First-principles data

We ran DFT (PBE) on the (001) surface of LuTaO4 (P2/c) (10.5 Å film) and found that its EA is 3.0 eV.